According to r2SCAN, the Shockley partial with its Burgers vector at 90° to the dislocation line in gallium monophosphide (space group F-43m, no. 216) (Burgers vector 1/6⟨112⟩, line along ⟨110⟩, glide plane (111), core structure: glide set, with the single-period reconstruction, dipole array with cores 19 Å apart) (remark: not checked against measurements) has a (ΔV/V_bulk)_min of the atomic Voronoi cells at the Ga core of -5.5 % and a most positive relative deviation of an atom's Voronoi cell volume from its bulk value at the Ga core of 7.8 %. At the r2SCAN level, the pure-edge Lomer dislocation with b = a/2⟨110⟩ in indium monoarsenide (space group F-43m, no. 216) (Burgers vector 1/2⟨110⟩, line along ⟨110⟩, glide plane (001), core structure: 5/7 ring, dipole array with cores 21 Å apart) (remark: not checked against measurements; the crystal between the cell's cores is strongly sheared) shows a (ΔV/V_bulk)_min of the atomic Voronoi cells at the As core of -9.5 % and a most positive relative deviation of an atom's Voronoi cell volume from its bulk value at the As core of 15.2 %.